r2SCAN+D3(BJ) predicts that HfTi4S10 (#164) (+1.5% biaxial strain parallel to (0001)) has a strain perpendicular to the (0001) plane of -0.678 %. DFT (r2SCAN) gives TiRuPt2Si5 (#156) (-1.5% strain applied along the [0001] axis) a lattice constant a of 4.027 Å, a cell parameter along the c axis of 10.15 Å, a ρ of 7.913 g/cm3, an average nearest-neighbor distance ⟨dNN⟩ of 2.456 Å, a minimum distance from Pt to its nearest neighbors of 2.478 Å and a d_max from Pt to its first coordination shell of 2.592 Å. PBE0 gives Pb2Y2ZnW2O12 (#148) (+1% biaxial strain parallel to (0001)) a calculated VBM–CBM gap of 4.46 eV. DFT-PBEsol gives Sc3TiN2 (#194) (under 6 GPa) a volume per atom of 13.8 Å³/atom. optB88-vdW gives NbNi3 (Pmmn) a N(E) within ~0.2 eV of EF of 0.662 states/eV per atom. hybrid DFT (HSE06) gives Sr2LaInTe4 (#10) a calculated VBM–CBM gap of 0.48 eV. hybrid DFT (HSE06) predicts that Cs2PdHg2Cl8 (#12) has a calculated VBM–CBM gap of 3.41 eV. BLYP predicts that YPd2Al (#194) (+2% biaxial strain parallel to (0001)) (remark: doubtful) has an E_strain of 6.993 meV per atom.